[LDA] Ag-Cu-Ru compound Ag₃CuRu₂ (space group Amm2), +1.5% (001) biaxial strain: theoretical energy gap = 0.00 eV
[BLYP] rhodium silver germanide (Rh₂AgGe) (space group Fm3̄m): theoretical energy gap = 0.00 eV
[HSE06] Ir-Cu-Al compound Ir₅CuAl₄ (space group P4/mmm): theoretical energy gap = 0.00 eV
[WC] Ta-Ir-Cu-In compound TaIrCuIn (space group F4̄3m): theoretical energy gap = 0.28 eV